Computed values

Within r²SCAN, an O–H defect pair (O_As–H_i) in ZB gallium monoarsenide (charge state 0, C_3v symmetry) (remark: the cell may be too small) is found to have a d(H–Ga) at the defect (64-atom host supercell, 1 k-point) of 1.538 Å, an average O–Ga bond length (3 bonds of the defect O, 64-site supercell, single k-point) of 1.997 Å and a total spin magnetic moment of 0 μB.